DFT results

Q: What does HSE06 on r2SCAN geometries give for an O atom (bonded to 2 In and 1 Ga; 3.19 Å from the defect) at interstitial H (charge +1; as a hydroxyl; nearest metals Ga at 2.5 Å, In at 2.8 Å, In at 2.9 Å, In at 3.0 Å and In at 3.0 Å) in amorphous InGaZnO4 of low density (4.75 g/cm³) (remark: such values missed their lab check; a learned potential made the glass; includes a lasting rearrangement of the glass)?
A: The ¹⁷O QCC (C_Q) is 5.00 MHz.